Formula, Symmetry, Theory, Theoretical E_gap [eV], experimental value
orthorhombic IrOs2Te6, "Pnma, #62", r2SCAN meta-GGA, 0.0, -
HgCd3GeTe6, P21, HSE06 hybrid DFT, 1.3, -
monoclinic Tl4ZnNb2O8, "C2/m, #12", HSE06 hybrid DFT, 3.2, -
HgTaO3, P-4n2, HSE06 hybrid DFT, 4.5, -
orthorhombic stannous sulfide (SnS), "Ama2, #40", HSE06+D3, 0.3, SnS (Pnma): band gap 1.1 eV
orthorhombic BeSiP2, "Pna2_1, #33", r2SCAN meta-GGA, 1.6, -
tetragonal ordered Mg0.5Zn0.5S, "P-4m2, #115", DD-r²SCANH with spin-orbit coupling, 4.7, -
Zn2Pt3O8, C2/m, r2SCAN meta-GGA, 1.3, -
CsNa3Ga4Sb16, Pm, HSE06 hybrid DFT, 0.4, -
monoclinic TiGe2O6, "C2/c, #15", HSE06 hybrid DFT, 5.1, -
tetragonal SnF3, "P4_2/mcm, #132", r²SCAN+rVV10, 3.2, -
triclinic Na2ZnGa3F12, "P-1, #2", r2SCAN meta-GGA, 0.0, -